Computed values

With vdW-DF3-opt1, we obtain for a 2D sheet of zirconium disulfide (No. 166) (3-layer) an EA of 5.7 eV.

Calculations on a neutral Tl vacancy in TlO3Cl (R3m) (35-atom cell) with LDA (remark: doubtful) yield a net spin magnetic moment per cell of 0.001 μ_B and a maximum atom-resolved spin moment of 0.000 μ_B.